crystal & space group & system & theory & remark & result \\
\hline
the gas-phase reaction SiMe3(OEt) + HF → SiMe2F(OEt) + CH4 & - & - & ωB97M(2)//PBE0-D3(BJ) & not checked against measurements; the barrier from the reactants' complex may be much higher & H$_{TS}$ − ΣH(separated reactants) at 298 K, one step 132.3 kJ/mol \\
2H-Se$_2$W & #194 & ($\mathrm{H_{i}}$–$\mathrm{V_{W}}$) defect complex, 2H polytype, at the measured lattice, charge -1, C2v symmetry, local vibrational mode: the 2nd highest of 3 & r²SCAN & the ground state's spin is unsure; may depend on the cell's size and k-points & H→D isotope shift of the defect's harmonic vibrational frequency -365.5 cm^-1; ν(H)/ν(D) (harmonic, H → D at the defect) 1.410 \\
amorphous In-Ga oxide (In:Ga = 1:1) & - & O atom (of a hydroxyl; neighbours Ga at 1.95 Å (which has 5 O), In at 2.09 Å (6 O), In at 2.49 Å (6 O); H at 0.971 Å; 0.97 Å from the defect) at interstitial H (charge +1; as a hydroxyl; nearest metals Ga at 2.5 Å, Ga at 2.6 Å, In at 2.7 Å, In at 3.0 Å and In at 3.0 Å) & HSE06 ΔSCF on r²SCAN geometries & a learned potential made the glass; without the cell's charged background, about 0.2 eV higher per unit of positive charge & O 1s binding energy relative to the average for oxygen in the defect-free film 1.74 eV \\
gas-phase dissociation GeHMeCl2⁺ → GeHMeCl + Cl⁺ & - & - & ωB97M-V//ωB97X-D3(BJ) & not checked against measurements & dissociation energy at 0 K 6.61 eV \\
the gas-phase dissociation HfF(NH2) → HfF + NH2 & - & - & B2GP-PLYP-D3(BJ)//ωB97X-D3(BJ) & not checked against measurements; the spin-orbit correction may lower a closed shell slightly too much & bond dissociation energy D_0 4.43 eV \\
clean Ge(001)-2×1 & - & reaction As (adatom) + Ge (top layer) → As (top layer) + Ge (adatom) (an adatom's exchange into the top layer), 2.56 nm² cell & HSE06-D3(BJ)//r²SCAN+rVV10 & not checked against measurements & reaction energy -0.05 eV; E$_{rxn}$ to the product, at the best site located -0.20 eV \\
low-density non-crystalline InGaZnO$_4$ (mass density 5.53 g/cm³) & - & O atom (bonded to 1 In and 2 Ga; 3.68 Å from the defect) at interstitial H (charge -1; as H on metal; nearest metals Zn at 1.7 Å, In at 1.9 Å, Zn at 2.9 Å, In at 2.9 Å and In at 3.4 Å) & HSE06 on r²SCAN geometries & such values missed their lab check; a learned potential made the glass; usually not the lowest form at this charge & ¹⁷O quadrupolar coupling constant C_Q 6.01 MHz \\
the reaction Ir(Cp)* → Ir* + (Cp)* on Si-terminated IrSi(011) (axes b < a < c) & - & - & optB88-vdW//rev-vdW-DF2 & the same calculation in rev-vdW-DF2 missed its lab check; a much lower path may exist; DFT didn't follow the whole path & E$_a$ from the adsorbed reactant 1.76 eV \\
gaseous SiH2Et2 & - & name: diethylsilane & ωB97M-V without VV10//ωB97X-D3(BJ) & not checked against measurements & rotationally averaged electronic polarisability in the static limit 11.7 Å³ \\
amorphous Si$_2$N$_2$O network & - & reaction Si-N + H2O → Si-OH + H-N of one molecule with one Si-N bond, at one 1.79 Å bond picked for a low transition state, with the attacked Si bonded to 4 N, and the leaving N to 3 Si at angles of 93° and 156° to the bond & rev-vdW-DF2 on r²SCAN+rVV10 geometries & not checked against measurements; a learned potential made the glass & energy of the pre-reaction complex relative to the gas-phase molecule and the bare glass -0.37 eV \\
SiH$_2$SiH$_2$ on Si-terminated MnP-type RhSi(011), axes b < a < c & - & - & rev-vdW-DF2 & this method missed its lab check; some starts fell apart, so it may be short-lived & formation energy w.r.t. SiH$_4$(g) + H$_2$(g) -1.63 eV \\
loss of one Cl atom from adsorbed SiClF to the surface, forming SiF* and Cl*, on Si-terminated NiSi$_2$(111) & - & - & RPBE//rev-vdW-DF2 & - & E$_a$ from the adsorbed reactant 0.32 eV \\
amorphous In-Ga-Zn oxide (In:Ga:Zn = 2:2:1) & - & In atom (bonded to 6 O at 2.11 to 2.49 Å), defect-free, quenched sample 2 & HSE06 on r²SCAN geometries & such values missed their lab check, which had only other elements; a learned potential made the glass & indium-115 quadrupolar coupling C_Q -111 MHz \\
Heusler YPd2Pb & Fm-3m & r2SCAN structure & HSE & the lattice has imaginary phonons at 295 K in one or more functionals & areal ballistic conductance for transport normal to the (001) plane 0.554 ×10¹⁵ S/m²; areal ballistic conductance for transport normal to the (110) plane 0.553 ×10¹⁵ S/m²; areal ballistic conductance for transport normal to the (111) plane 0.564 ×10¹⁵ S/m² \\
3C-CSi & #216 & $\mathrm{Zn_{C}}$, charge +4, Zn relaxed off the site, like an interstitial beside a vacancy & r²SCAN + T-matrix & not checked against measurements; the defect's scattering is probably a little low; a weak resonance can come from the cell's size & resonance frequency for phonon scattering 3.4 THz \\
surface-bound MoF on silicon-terminated Mo$_5$Si$_3$(110) & - & - & rev-vdW-DF2 & - & shortest Mo–Si bond length between adsorbate and surface 2.40 Å; shortest adsorbate-surface Mo-Mo bond length 3.04 Å; molybdenum–fluorine bond length in the adsorbate 1.87 Å \\
gas-phase dissociative ionization e⁻ + Ag(PMe3) → Ag⁺ + PMe3 + 2 e⁻ & - & - & PBE0-D3(BJ)//ωB97X-D3(BJ) & not checked against measurements & thermochemical threshold at 0 K 8.17 eV \\
clean (110) surface of tungsten & - & reaction Ru(C6H6)(chd) → C12H13Ru* + H* (by C-H scission; Ru(C6H6)(chd) = (benzene)(1,3-cyclohexadiene)ruthenium), 1.13 nm² cell & optB88-vdW//r²SCAN+rVV10 & r2SCAN+rVV10 missed its lab check on barriers & apparent barrier (transition state vs. separated reactants) -2.96 eV \\
(0001) Pd$_2$Si surface & #189 & outer planes as cut: Pd3Si/Pd3Si2/Pd3Si/Pd3Si2 at depths of 0.0/1.7/3.5/5.2 Å & optB88-vdW//rev-vdW-DF2 & not checked against measurements & surface energy γ (at mid-range chemical potentials) 1.70 J/m² \\
pristine ruthenium (0001) substrate & - & C atom (in C8H8O2Ru; bonded to 2 H and 2 C; one of 2 alike) of reacted tricarbonyl(1,3-cyclohexadiene)ruthenium (split into C8H8O2Ru (on Ru) and CO (on Ru)), coverage 0.99 per nm² & r²SCAN ΔSCF on r²SCAN+rVV10 geometries & not checked against measurements; other products may be lower & initial-state part of the C 1s shift (relative to C bonded to 2 H and 2 C in gaseous Ru(chd)(CO)3, after adding the adsorbate-free surface's work function) 0.68 eV \\
reaction Rh(CH3CH(CH2)CH3)F2* → Rh(CH3CH(CH2)CH3)F* + F* on Al/Rh-terminated RhAl(110) & - & - & harmonic transition-state theory on optB88-vdW//rev-vdW-DF2 & the same calculation in rev-vdW-DF2 missed its lab check on barriers; further bonds break past the saddle & log10 of the forward rate constant in s⁻¹ at 200 °C 8.1; log10 of the forward rate constant in s⁻¹ at 300 °C 9.0; log10 of the forward rate constant in s⁻¹ at 400 °C 9.6; log10 of the site-normalized backward rate constant in s⁻¹ at unit coverages, 300 °C 6.2 \\
gas-phase reaction Si(OMe)3(OPh) → Si(OMe)3 + OPh & - & - & ωB97M(2)//PBE0-D3(BJ) & not checked against measurements & bond dissociation enthalpy, ΔH_298 450.5 kJ/mol \\
bare AlN(10-10) & - & surface Al atom (bonded to 3 N, and to N of the adsorbate; 0.1 Å below the adsorbate-free surface's top heavy atom) beside intact adsorbed aniline, coverage 1.08 per nm² & HSE06 ΔSCF on r²SCAN+rVV10 geometries & its lab check passed, but had no case like this & E$_B$(Al 2p3/2) − E$_B$(substrate Al 2p3/2) 0.35 eV \\
the gas-phase dissociative electron attachment e⁻ + Ti(SiMe3)Cl3 → TiCl3 + SiMe3⁻ & - & - & PBE0-D3(BJ)//ωB97X-D3(BJ) & not checked against measurements & thermochemical threshold at 0 K 1.11 eV \\
3-hexyne adsorbed on bare monoclinic WO3(001) & - & coverage 0.92 per nm², intact & rev-vdW-DF2//r²SCAN+rVV10 & the gap nearly closes, so it's sensitive to the cell and method & E$_{ads}$ (negative for stable adsorption) -1.54 eV \\
the aqueous cleavage of the Si-N bond of Si(NH2)F2-NH2 (a cluster model of silicon nitride) by HF2⁻ & - & 3 further explicit waters, etchant at 1 mol/L, associative path & PBE0-D3(BJ)/SMD//B3LYP-D4 & this method missed its lab check; the change with temperature is unreliable; ωB97M-V's Si-N barriers are far below those from measured etch rates & lg(k/s⁻¹) per bond from Eyring theory at 80 °C and c(etchant) = 1 mol/L 5.7 \\
Si(100)-(2×1) with two Cl atoms per dimer, one at each end & - & surface Si atom (bonded to Cl and Si, and to 2 F of the adsorbate; 0.1 Å above the adsorbate-free surface's top heavy atom) beside reacted ClF3 (split into Cl (on Si) and 3 × F (on Si)), coverage 0.85 per nm² & r²SCAN on r²SCAN+rVV10 geometries & other products may be lower & initial-state Bader charge of Si (no core hole) 2.30 e; net Bader charge of the core-ionized silicon atom, core-hole charge included 1.98 e \\
CdTe & #216 & Cu interstitial at the (111) ISF, charge +1 & r²SCAN & not checked against measurements & minimum segregation energy over sites in the planar fault, for the side of the polar fault on which the defect has the lower energy, negative if bound to the fault -0.036 eV \\
isolated Al atom dissolved interstitially in an amorphous Si-rich SiN:H dielectric (H atomic fraction 13%) & - & charge +3, Fermi level at mid-gap, mean over cells' lowest sites & r²SCAN+rVV10 on r²SCAN geometries & not checked against measurements; the glass is a bond-switching model & solution energy referenced to bulk Al 3.48 eV; solution energy (atomic Al reference) -0.26 eV \\
sapphire (Al$_2$O$_3$) & - & $\mathrm{Be_{Al}}$, charge +3, Be relaxed off the site, no free-carrier scattering, 1e20 defects/cm³, averaged over directions & HSE06 (partly with r²SCAN force constants) + T-matrix and Boltzmann transport & the same calculation in r2SCAN missed its lab check on dopants that give free carriers; the defect's scattering is probably a little low & thermal conductivity (lattice part, 200 K) 45.5 W/(m K); thermal conductivity (lattice part, 400 K) 20.7 W/(m K); thermal conductivity (lattice part, 600 K) 14.2 W/(m K) \\
monoclinic HfO2(010) between W(110) electrodes & - & O atom (bonded to 3 W at 2.05 to 2.19 Å and 1 Hf at 2.06 Å; 1.3 Å outside the electrode's outer plane) in a stack & r²SCAN ΔSCF & atoms' shifts narrowly missed their lab check; one small model of the interface; the oxide's binding energies are probably too high & E$_B$(O 1s) relative to E$_F$, calibrated to one measured peak 531.23 eV \\
gas-phase reaction HfCl4 + SiH3OSiOSiH3 → Hf(SiCl(OSiH3)2)Cl3 & - & second reactant: a molecular model of a twofold Si, which is a silylene; surface modeled: silica & transition-state theory with Eckart tunneling on PBE0-D3(BJ)//ωB97X-D3(BJ) & not checked against measurements; overstated, as the saddle lies below the reactants & log10(k$_∞$/cm³ molecule⁻¹ s⁻¹) at 100 °C -9.6; log10(k$_∞$/cm³ molecule⁻¹ s⁻¹) at 200 °C -9.9; log10(k$_∞$/cm³ molecule⁻¹ s⁻¹) at 300 °C -10.8; log10(k$_∞$/cm³ molecule⁻¹ s⁻¹) at 400 °C -11.5 \\